RbSn$_3$Sb$_3$ in Pnma, temperature: 900, bands: hse06, doping: 19 by Boltzmann transport with scattering in proportion to the density of states (r2SCAN's bands fitted to HSE06's, with spin-orbit coupling) → thermopower at n = 10¹⁹ cm⁻³ and T = 900 K with a scattering rate proportional to the density of states -361 μV K⁻¹, Seebeck coefficient α at n$_h$ = 10¹⁹ cm⁻³ and T = 900 K with relaxation time τ ∝ 1/DOS 372 μV K⁻¹